DFT results

Q: What does PBEsol give for Pb4ZnS4Se (#160)?
A: The electron effective mass m* is 0.77 m_e.

Q: What does rVV10 give for C3H12AlN (#160) (remark: doubtful)?
A: The electron effective mass m* is 1.75 m_e.

Q: What does rev-vdW-DF2 give for Mg3Sn4GeO8 (#6)?
A: The electron effective mass m* is 0.52 m_e.

Q: What does PBEsol give for Mg3Nb2O8 (#12)?
A: The electron effective mass m* is 2.30 m_e.

Task: estimate the r²SCAN result for Zn2Cd2S2SeTe (#40).
Answer: electron effective mass m* 0.13 m_e

Task: estimate the EV93 result for Pb3MoO6 (#12).
Answer: electron effective mass m* 0.77 m_e

Q: What does PBEsol give for LiAlC (P63/mmc)?
A: The electron effective mass m* is 0.32 m_e.

Task: estimate the r²SCAN result for CsTiSe2 (C2/c) (-3% biaxial strain in the (100) plane, other dimensions held) (remark: doubtful).
Answer: electron effective mass m* 1.97 m_e

Q: What does r²SCAN give for SnMnO4 (P21/c)?
A: The electron effective mass m* is 0.94 m_e.

Q: What does SCAN+rVV10 give for InAlO3 (#161) (-1% (0001) biaxial strain)?
A: The electron effective mass m* is 0.32 m_e.

Task: estimate the rMS-RPBEl result for AlGeTe3 (#162).
Answer: electron effective mass m* 0.28 m_e

Task: estimate the r²SCAN result for Cs4HClBr2 (P2/m) (remark: doubtful).
Answer: electron effective mass m* 0.81 m_e